Computed values

At the r2SCAN level, Sn3GeO8 (Pmmm) (remark: without LO-TO splitting) shows a top optical phonon of 824 cm⁻¹.
According to r2SCAN+D3(BJ), LaBr2 (lanthanum bromide) (#160) (+2.4% equibiaxial strain in (0001), other strain components zero) (remark: without LO-TO splitting) has a top optical phonon of 173 cm⁻¹.
According to HSE06, CsLi2F3 (cesium lithium fluoride) (#71) (remark: without LO-TO splitting) has a top optical phonon of 421 cm⁻¹.
At the SevenNet-0 (machine-learned potential) level, MgLaNi2Zn2 (P-3m1) (remark: without LO-TO splitting) shows a top optical phonon of 235 cm⁻¹.
At the r2SCAN+D3(BJ) level, P4Te3 (#166) (P = 1.5 GPa) (remark: without LO-TO splitting) shows a top optical phonon of 329 cm⁻¹.
According to r2SCAN, ordered AlP0.5As0.25Sb0.25 (#111) (remark: without LO-TO splitting) has a top optical phonon of 407 cm⁻¹.
At the PBEsol level, the Zr-Ag-Zn compound Zr3AgZn2 (#123) (+1.6% equibiaxial strain in (001), other strain components zero) (remark: without LO-TO splitting) shows a top optical phonon of 174 cm⁻¹.
At the r2SCAN level, VNi5 (F-43m) (remark: without LO-TO splitting) shows a top optical phonon of 489 cm⁻¹.
According to PBEsol, K4OBrI (#107) (remark: without LO-TO splitting) has a top optical phonon of 282 cm⁻¹.
According to LDA, Li3LaSb2 (lithium lanthanum antimonide) (#164) (remark: without LO-TO splitting) has a top optical phonon of 388 cm⁻¹.
According to r2SCAN+D4, SrZnGa2O5 (strontium zinc gallium oxide) (#5) (remark: without LO-TO splitting) has a top optical phonon of 788 cm⁻¹.
According to PBEsol, BeCdZn2S4 (beryllium cadmium zinc sulfide) (#160) ((0001) biaxial strain, ε = -1.5%) (remark: without LO-TO splitting) has a top optical phonon of 601 cm⁻¹.
According to HSE06, HfAsN (#129) (remark: without LO-TO splitting) has a top optical phonon of 697 cm⁻¹.
According to PBEsol, the Y-Cu compound Y3Cu2 (#65) (remark: without LO-TO splitting) has a top optical phonon of 177 cm⁻¹.
At the EAM (force field) level, the Ti-Pt compound TiPt2 (#63) (remark: without LO-TO splitting) shows a top optical phonon of 261 cm⁻¹.
At the HSE06 level, the Nb-Ti-Mo compound Nb3TiMo4 (#123) (remark: without LO-TO splitting) shows a top optical phonon of 282 cm⁻¹.
According to PBEsol, MgZnSSe (R3m) (+3% biaxial strain in the (10-10) plane) (remark: without LO-TO splitting) has a top optical phonon of 362 cm⁻¹.
According to r2SCAN, Sr2ZnO2Br2 (#12) (remark: without LO-TO splitting) has a top optical phonon of 696 cm⁻¹.
In the lab, GeTe (rhombohedral, R3m) at ambient pressure shows a highest zone-centre phonon of 122 cm⁻¹ (A1 mode, Raman). According to PBEsol, alpha-GeTe (P = 2 GPa) (remark: without LO-TO splitting) has a top optical phonon of 110 cm⁻¹.
At the HSE06 level, Ra2ZnWO6 (radium zinc tungsten oxide) (#225) (remark: without LO-TO splitting) shows a top optical phonon of 806 cm⁻¹.
At the WC level, Li2HfO3 (Cmmm) (remark: without LO-TO splitting) shows a top optical phonon of 643 cm⁻¹.
At the PET-MAD-S 1.6+D3(BJ) (machine-learned potential) level, ordered Ga0.5Al0.5As0.5Sb0.5 (#26) ((100) biaxial strain, ε = +0.5%) (remark: without LO-TO splitting) shows a top optical phonon of 357 cm⁻¹.
According to r2SCAN+D3(BJ), In2Bi2Se5 (indium bismuth selenide) (#164) ((0001) biaxial strain, ε = -4.5%) (remark: without LO-TO splitting) has a top optical phonon of 192 cm⁻¹.
At the rVV10 level, PdNb2S6 (C2/m) (remark: without LO-TO splitting) shows a top optical phonon of 369 cm⁻¹.